DFT results

Mo5Nb2Ta [I4/mmm, No. 139] by r²SCAN -> energy of formation -0.1 eV per atom
SrSn2S3 [I4/mmm] by PBEsol -> energy of formation -1.0 eV per atom
ZnY2Mg [P4/mmm, No. 123] by r²SCAN -> energy of formation -0.3 eV per atom
Sn3Hf2S10 [P-3m1, No. 164] by LDA -> energy of formation -1.1 eV per atom
Rh4Cr [I4/m, No. 87] by PET-OMat-S (machine-learned potential) -> energy of formation -0.1 eV per atom
PbCs2Cl2At2 [I4/mmm, No. 139] by LDA+SOC (remark: doubtful: it includes the strain energy of another functional's geometry) -> energy of formation -1.3 eV per atom
Zn3Ni2Y [P6/mmm, No. 191] by r²SCAN -> energy of formation -0.4 eV per atom
NiCu2SiSe2Te2 [C2, No. 5] by mBEEF (remark: doubtful: it includes the strain energy of another functional's geometry) -> energy of formation -0.2 eV per atom
RbAlS2 [Ama2] by SevenNet-0 (machine-learned potential) -> energy of formation -1.3 eV per atom
Ta2NbVN4 [Pmm2] by TM -> energy of formation -1.2 eV per atom
LaNi4Ag [F-43m] by PET-OMat-S (machine-learned potential) -> energy of formation -0.2 eV per atom
Bi3GaSe6 [R3m] by r2SCAN+D3(BJ)+SOC -> energy of formation -0.3 eV per atom